First-principles data

crystal; system; method; remark; result
a free-standing (001) film of 8 cation layers cut from monoclinic (P21/c) ZrO2; in-plane lattice relaxed, with areas as cut, bare; r2SCAN+rVV10; not checked against measurements; "layer-resolved ECoN averaged over both slab faces, cation layer 1 from the surface 4.9; layer-resolved ECoN averaged over both slab faces, cation layer 2 from the surface 6.1; layer-resolved ECoN averaged over both slab faces, cation layer 3 from the surface 6.4; layer-resolved ECoN averaged over both slab faces, cation layer 4 from the surface 6.5"
M-phase (P21/c) Hf0.5Zr0.5O2 (111) film with 5 layers of metal ions and vacuum on both sides; alternating Hf/Zr layers, NH substituted for O at 2 site(s) per 49 Å² cell on each side; r2SCAN+rVV10; not checked against measurements; "layer-resolved ECoN averaged over both slab faces, cation layer 1 from the surface 5.6; layer-resolved ECoN averaged over both slab faces, cation layer 2 from the surface 6.7; layer-resolved ECoN averaged over both slab faces, cation layer 3 from the surface 6.7"
M-phase (P21/c) HfO2 (010) film with 6 layers of metal ions and vacuum on both sides; with 1 × (3 O → 2 N) substitution on each surface per 26 Å² cell; r2SCAN+rVV10; not checked against measurements; "layer-resolved ECoN averaged over both slab faces, cation layer 1 from the surface 4.6; layer-resolved ECoN averaged over both slab faces, cation layer 2 from the surface 6.1; layer-resolved ECoN averaged over both slab faces, cation layer 3 from the surface 6.8"